We ran LAK on r2SCAN geometries on β-phase Ga2O3 (C2/m) doped on Ga sites to Ce/(Ce + Ga) = 2.5 at.% (9.5×10²⁰ Ce atoms/cm³) (charge-neutral periodic doping, site bonded to 6 oxygen atoms, cell fixed to the undoped r2SCAN lattice, no spin-orbit interaction) (remark: not checked against measurements; dopant states pin the Fermi level, so the carrier count is an estimate) and found that its mean energy of the third-lowest majority-spin Ce f level in the conduction band (above the valence band edge) is 5.93 eV, its bottom of the third-lowest majority-spin Ce f level in the conduction band (above the valence band edge) is 5.83 eV, its top of the third-lowest majority-spin Ce f level in the conduction band (above the valence band edge) is 6.03 eV, its filling of the third-lowest majority-spin Ce f level in the conduction band is 0.0 % and its share on Ce of the third-lowest majority-spin Ce f level in the conduction band is 89 %.

We ran LAK on r2SCAN geometries on Ce-doped InGaZnO4 (R3m, 25% of In sites substituted, 3.1×10²¹ cm⁻³) (crystal with separate Ga and Zn layers, neutral dopants in a periodic supercell, undoped r2SCAN lattice parameters, without SOC) (remark: not checked against measurements; dopant states pin the Fermi level, so the carrier count is an estimate) and found that its mean energy of the third-lowest majority-spin Ce f level in the conduction band (above the valence band edge) is 4.81 eV, its bottom of the third-lowest majority-spin Ce f level in the conduction band (above the valence band edge) is 4.37 eV, its top of the third-lowest majority-spin Ce f level in the conduction band (above the valence band edge) is 5.07 eV, its filling of the third-lowest majority-spin Ce f level in the conduction band is 0.0 % and its share on Ce of the third-lowest majority-spin Ce f level in the conduction band is 94 %.